Simulation summary

- beta-AlGaO$_3$(100) surface, d$_{slab}$ = 5.9 Å: DFT-PBE electron affinity 3.88 eV
- NbMo3N4 (P-6m2), neutral N vacancy (next to 6 Mo), 32-atom cell, from the pure elements: DFT-r2SCAN (remark: doubtful: it includes the strain energy of another functional's geometry) E$_{form}$ 1.59 eV
- monoclinic barium manganese oxide (Ba$_2$MnO$_3$) (C2/c, No. 15): DFT-PBE (remark: not the ground state) minimum interatomic distance 2.014 Å
- orthorhombic titanium tungsten germanide (Ti$_9$WGe$_6$) (Amm2, No. 38), neutral vacant Ti site (site 1 of 4), relative to the pure elements, supercell of 32 atoms: DFT-PBE E$_{form}$ 2.53 eV
- naquite (FeSi), (001) surface, d$_{slab}$ = 4.4 Å: DFT-r2SCAN (remark: doubtful) electron work function 4.69 eV
- WMo, (001) film, about 10 Å thick ({211} on the underlying cubic axes), with Nb for the outermost W: DFT-PBEsol nearest-neighbor distance averaged over all atoms 2.644 Å, thickness d from the bottommost to the topmost atom 8.780 Å, d$_{NN}$ between a substituted site and the rest of the film 2.596 Å
- monoclinic Ge$_2$SiN$_4$(010) surface (P2$_1$/m, No. 11), d$_{slab}$ = 7.6 Å: HSE06@PBE calculated minimum vertical band gap 2.269 eV
- B3 ZnO(110) surface, d$_{slab}$ = 6.4 Å: HSE06@PBE ionization energy 7.51 eV [expt.: ZnO (P63mc): ionisation energy 7.82 eV (photoemission threshold)]
- orthorhombic GeSiO$_4$ (Cmmm, No. 65): MACE-MPA-0+D3(BJ) (machine-learned potential) volume 8.7 Å3/atom
- ScCu2InO4 (C2/m): DFT-PBEsol frequency of the lowest Γ-point optical mode (negative values denote imaginary frequencies) 60.54 cm⁻¹
- rock-salt BaO: DFT-r2SCAN calculated minimum vertical band gap 2.387 eV [expt.: smallest direct gap 3.98 eV (NaCl type, single crystal, 2 K, direct gap at X point)]
- rhombohedral Sn$_2$GeSi (R3m, No. 160), Sb atom occupying a Sn lattice site (next to 1 Si and 3 Sn), 1 in every 14 substituted: DFT-PBEsol (remark: doubtful: it includes the strain energy of another functional's geometry) substitutional energy 0.18 eV
- orthorhombic Ti-Fe-Co compound TiFe$_3$Co$_2$(100) surface (Cmmm, No. 65), d$_{slab}$ = 6.0 Å: DFT-PBE (remark: doubtful) calculated band gap 0.00 eV
- rutile HfO$_2$(001) surface (P4$_2$/mnm, No. 136), d$_{slab}$ = 14.6 Å: DFT-PBE ionization energy 5.60 eV
- CdPdO2 (Pmna): DFT-r2SCAN average electron effective mass 0.58 mₑ
- Cd2SSe (P3m1), (11-20) surface, 4.2 Å film: HSE06@PBE calculated band gap 3.12 eV
- hexagonal MoSeTe (P6$_3$mc, No. 186), 2D sheet, 2 monolayers: PBE+D3(BJ) calculated band gap 0.74 eV
- rhombohedral indium telluride (In$_2$Te$_3$) (R-3m, No. 166), 2D sheet, 3 monolayers: PBE+D4 cleaving energy 0.54 J m⁻²
- tetragonal magnesium cadmium zinc oxide (Mg$_2$CdZnO$_4$) (P4mm, No. 99), (110) surface, d$_{slab}$ = 4.4 Å: DFT-PBE electron affinity 3.74 eV
- tetragonal Cr-Au compound CrAu$_4$(110) surface (I4/m, No. 87), d$_{slab}$ = 9.3 Å: DFT-PBE net magnetic moment μ 0.80 Bohr magnetons per atom
- Ga5AsSb4 (I-4m2): DFT-PBE a 4.340 Å, c 30.50 Å, theoretical density 5.265 g/cm^3, nearest-neighbor distance averaged over all atoms 2.641 Å, minimum interatomic distance 2.563 Å
- monoclinic Sn$_3$S$_2$Se$_4$ (C2/m, No. 12): DFT (LDA) directional harmonic mean hole mass ⟨1/m$_h$*⟩⁻¹ 0.516 mₑ, G$_H$ 22.24 GPa, aggregate Young's modulus Y (VRH) 55.98 GPa, Poisson's ratio (Voigt–Reuss–Hill average) 0.259
- TiP-type HfAs (P63/mmc), (11-20) surface, 5.6 Å film: DFT-PBEsol E$_{surf}$ 1.69 J m⁻²
- monoclinic GaIn$_2$Se$_2$S (Cm, No. 8), 2D sheet, 1L: PBE+D3 (remark: doubtful: it includes the strain energy of another functional's geometry) E$_f$ -0.52 eV atom⁻¹
- Ba4Zn2BiSb3 (Cm): DFT-PBE (remark: doubtful: the gap is so narrow that the bands may be inverted) average electron effective mass 0.57 mₑ
- hexagonal Nb$_4$C$_3$Si (P6$_3$/mmc, No. 194), Hf atom occupying a Nb lattice site (3-fold site), x_Hf = 4.17%: DFT-r2SCAN a 3.189 Å, c 22.95 Å, average of the 3 shortest interatomic distances from the doping site 2.233 Å, change in average atomic volume 0.466 %
- trigonal Ni$_2$SbPS$_6$ (P31m, No. 157), 2D sheet, 1L: SevenNet-l3i5 (machine-learned potential) (remark: doubtful: it includes the strain energy of another functional's geometry) E$_f$ -0.18 eV atom⁻¹
- tetragonal Al$_2$AsSb (P-4m2, No. 115), neutral vacant Al site, 32 atoms/cell: PBE+D3(BJ) calculated largest energy gap near the Fermi level 0.332 eV, calculated E$_{LUMO}$ − E$_{HOMO}$ 0.000 eV
- monoclinic gallium aluminum nitride (GaAl$_2$N$_3$) (Cm, No. 8), neutral vacant N site (site 2 of 6), 36 atoms/cell: DFT-PBE net spin magnetisation per cell 1 Bohr magnetons, largest local magnetic moment (spin contribution) 0.067 Bohr magnetons
- K, (110) slab, t ≈ 11 Å, outermost K atoms replaced with Pb: DFT-PBE nearest-neighbor distance averaged over all atoms 3.279 Å, thickness d from the bottommost to the topmost atom 3.940 Å, d$_{NN}$ between a substituted site and the rest of the film 3.279 Å
- orthorhombic Ti-Ta-Al compound TiTaAl$_4$(010) surface (Amm2, No. 38), d$_{slab}$ = 5.8 Å: DFT-PBE electron work function 4.31 eV
- rhombohedral MnGeCl$_6$ (R3, No. 146): rev-vdW-DF2 a 6.163 Å, c 17.19 Å, theoretical density 2.999 g/cm^3, nearest-neighbor distance averaged over all atoms 2.353 Å, mean interlayer d-spacing 5.729 Å